Computed values

Ag5Sn in C2, -1% biaxial strain in the (100) plane; PET-MAD-S 1.6 (machine-learned potential); lowest ω_opt(Γ) (< 0 if imaginary): 63.14 cm^-1
tetragonal TiZnIn₂ in P4/mmm, #123; GGA-PBEsol; N(E) within ~0.2 eV of EF: 0.341 states/eV per atom; Poisson's ratio from the Hill-averaged bulk and shear moduli: 0.260; longitudinal wave velocity of the polycrystalline aggregate: 4.645 km s⁻¹; aggregate shear-wave velocity VS: 2.645 km s⁻¹; Debye temperature from elastic wave velocities: 333.2 K
monoclinic CuGaW₂O₈ in C2/c, #15; r²SCAN; highest zone-center phonon frequency of the computed cell: 881.9 cm^-1
tetragonal Cu₄MnSe₄ in I-42m, #121, under an applied pressure of 4 GPa; PET-OMat-S (machine-learned potential); lowest ω_opt(Γ) (< 0 if imaginary): 56.56 cm^-1
TaRh in Cmcm; LDA; N(E) within ~0.2 eV of EF: 0.710 states/eV per atom; average Fermi velocity: 4.001 10⁵ m/s
triclinic MgCdGe₂BiAs₃ in P1, #1; GGA-PBEsol; energy relative to the composition-weighted average of MgCdGe₂As₄ and MgCdGe₂Bi₄ in their I-4 forms: 15.34 meV per atom
Cu3Au-type VPt₃, +3% [001] uniaxial strain, lateral dimensions fixed; WC; N(E) within ~0.2 eV of EF: 1.156 states/eV per atom; average Fermi velocity: 2.339 10⁵ m/s; spin polarization near EF: 74.03 %; max. atomic spin moment ms: 1.448 μ_B; vs lab value: unstrained VPt3 (phase not stated): ordered moment 1 μB (for V, 1.7 K, atomically ordered)
tetragonal Ba₂TiTaO₆ in P4/mmm, #123; PBEsol+DMFT; largest long-lived d-shell local moment in the paramagnetic state: 0.283 μ_B; instantaneous d-shell moment (maximum over sites): 1.289 μ_B; quasiparticle mass enhancement: 1.387
rhombohedral Zr₂WV₃ in R-3m, #166, at the lattice parameters of Zr₂WMo₃; r²SCAN; ρ × λ parallel to the c axis: 6.811 10⁻¹⁶ Ω m²
rhombohedral CdZn₃SiO₆ in R3m, #160; HSE; ΔEf: -1.42 eV atom⁻¹
tetragonal CsCl₂ in I4/mmm, #139, -1.5% axial strain in the [100] direction; optB88-vdW; strain-induced change in total energy: 0.358 meV per atom; uniaxial stress (tension positive): -0.202 GPa
cubic ordered InP₀.₇₅Sb₀.₂₅ in P-43m, #215; PET-OMat-S+D3(BJ) (machine-learned potential); lowest ω_opt(Γ) (< 0 if imaginary): 52.29 cm^-1; κl,avg (300 K): 15.45 W/(m·K); mean κ_lat of the monoisotopic crystal at T = 300 K: 15.51 W/(m·K)
cubic WPt₃ in Pm-3m, #221; EAM (force field); cell volume per atom: 15.9 Å3/atom
monoclinic C₂Br₄S₂ in P2₁/c, #14; ωB97X; computed band gap: 8.47 eV
AlBN2 in R3m, -0.8% uniaxial strain along [0001]; GGA-PBEsol; cell volume per atom: 8.1 Å3/atom
MgCo5 in P-62m; HSE (remark: doubtful); cell volume per atom: 12.8 Å3/atom
tetragonal InO in I4/mmm, #139; MACE-MPA-0+D3(BJ) (machine-learned potential); ΔEf: -1.45 eV atom⁻¹
HfAl7 in Fm-3m, on the lattice of HfGa7; HSE; N(E) within ~0.2 eV of EF: 0.478 states/eV per atom
orthorhombic Ni₅AuPd₂ in Cmmm, #65; PET-OMat-S (machine-learned potential); compression modulus: 178 GPa
hexagonal TaRh₃ in P6₃/mmc, #194; MACE-MPA-0 (machine-learned potential) (remark: without LO-TO splitting); highest Γ-point phonon frequency: 249 cm^-1
monoclinic ordered GaBr₀.₂₅Cl₀.₇₅ in Cm, #8; r2SCAN+D3(BJ) (remark: doubtful: it relaxed to a cell whose proportions differ from the given one's by over 8%); cell volume per atom: 26.5 Å3/atom
monoclinic Ta₄SiC in P2/m, #10; LDA; cell volume per atom: 15.4 Å3/atom
Ra2Ba3SrSe6 in Cm; PET-MAD-S 1.6 (machine-learned potential); cell volume per atom: 36.6 Å3/atom
tetragonal Rh₃Pt in I4/mmm, #139; HSE; cell volume per atom: 13.9 Å3/atom
Mg3InN in Pm-3m; r²SCAN; compression modulus: 78 GPa
monoclinic Pd₂InAl₂ in C2/m, #12; optPBE-vdW; computed band gap: 0.00 eV
monoclinic Mg₂Pt in C2/c, #15; r²SCAN; crystallographic density Dx: 8.051 g/cm^3; mean nearest-neighbour distance: 2.751 Å; a: 8.471 Å; unit-cell parameter b: 4.993 Å; c: 5.935 Å; conventional unit-cell parameter β: 126.8 deg
InGa6P5As2 in R3m; HSE; computed band gap: 1.30 eV
rhombohedral TlHF₂ in R-3m, #166, +1% axial strain in the [0001] direction; GGA-PBEsol; cell volume per atom: 19.3 Å3/atom
PtIrGe2 in Pmc21; r²SCAN; N(E) within ~0.2 eV of EF: 0.143 states/eV per atom
monoclinic MgCu₂GeTe₃Se in Cm, #8; r²SCAN; ΔEf: -0.39 eV atom⁻¹
orthorhombic ordered In₀.₅Al₀.₅BP₂ in Pmm2, #25; PET-OMat-S (machine-learned potential); cell volume per atom: 17.0 Å3/atom